* trigonal Mg2Cd2S3Se (P3m1, #156): optB88-vdW (remark: doubtful: it includes the strain energy of another functional's geometry) E_form -1.2 eV/atom
* BeAg2SnS4 (I-4): PET-OMat-S (machine-learned potential) E_form -0.5 eV/atom
* K3RbF4 (Cmmm): SCAN+rVV10 (remark: doubtful: it includes the strain energy of another functional's geometry) E_form -3.0 eV/atom
* Zr2TaNbGe2 (P-4m2): revTPSS E_form -0.8 eV/atom
* hexagonal Au2SbTe (P-6m2, #187): r2SCAN E_form 0.1 eV/atom
* rhombohedral CaTiO3 (R-3, #148): r2SCAN+D3(BJ)-ATM E_form -3.4 eV/atom; vs experiment: CaTiO3 (α): formation enthalpy -1658.5 kJ/mol, or -3.4379 eV/atom (298 K)
* orthorhombic Y2PtZn (Amm2, #38): HSE06 E_form -0.9 eV/atom
* rhombohedral Sc2InAlN4 (R3m, #160): rev-vdW-DF2 E_form -1.3 eV/atom
* tetragonal SrPb2Bi (P4/mmm, #123): vdW-DF3-opt1 E_form -0.5 eV/atom
* orthorhombic La4As3Sb (Cmmm, #65): HSE06 (remark: doubtful: it includes the strain energy of another functional's geometry) E_form -1.7 eV/atom
* tetragonal Mg5STe4 (I-4m2, #119): r2SCAN E_form -1.2 eV/atom
* hexagonal Zr3NbC2N2 (P-6m2, #187): LDA E_form -1.4 eV/atom
* trigonal Ge2SSe2Te (P3m1, #156): LDA E_form -0.1 eV/atom
* cubic Zr4C3N (Pm-3m, #221): SevenNet-l3i5 (machine-learned potential) E_form -1.1 eV/atom
* CoAl2Si (P63/mmc): SevenNet-l3i5 (machine-learned potential) E_form -0.5 eV/atom
* orthorhombic Ba2Au3Ga (Pmm2, #25): PBEsol E_form -0.7 eV/atom
* tetragonal MgPt2Ga (P4/mmm, #123): MS2 E_form -0.8 eV/atom
* tetragonal Ga2AlP2N (I-4m2, #119): PBEsol E_form -0.3 eV/atom
* orthorhombic CdHg2Zn2S5 (Imm2, #44): mBEEF (remark: doubtful: it includes the strain energy of another functional's geometry) E_form -0.5 eV/atom
* rhombohedral MgCdS2 (R-3m, #166): HSE06 E_form -0.9 eV/atom
* tetragonal TiTa2Si2 (P4/mbm, #127): PET-MAD-S 1.6 (machine-learned potential) E_form -0.7 eV/atom
* orthorhombic ZrS (Cmcm, #63): MACE-MPA-0 (machine-learned potential) E_form -1.6 eV/atom
* cubic SrCa3Rh (Pm-3m, #221): LDA E_form -0.2 eV/atom
* triclinic Sc3CuO6 (P-1, #2): TM (remark: doubtful: it includes the strain energy of another functional's geometry) E_form -2.8 eV/atom
* monoclinic Ca4LaYN4 (P2/m, #10): r2SCAN+SOC (remark: doubtful: it includes the strain energy of another functional's geometry) E_form -1.2 eV/atom
* trigonal CaInP (P3m1, #156): r2SCAN E_form -0.8 eV/atom
* cubic MgAl3O (Pm-3m, #221): PBEsol E_form -0.3 eV/atom
* ScAlGe (I4/mmm): r2SCAN+rVV10 (remark: doubtful: it includes the strain energy of another functional's geometry) E_form -0.7 eV/atom
* rhombohedral CoNi3 (R-3m, #166): LDA (remark: doubtful: it includes the strain energy of another functional's geometry) E_form 0.0 eV/atom
* tetragonal RbGaO2 (I-42d, #122): MACE-MPA-0 (machine-learned potential) E_form -1.9 eV/atom
* cubic Pt6ZnSb (Fm-3m, #225): SG4 E_form -0.3 eV/atom
* trigonal MgZn2Se3 (P3m1, #156): rSCAN E_form -1.0 eV/atom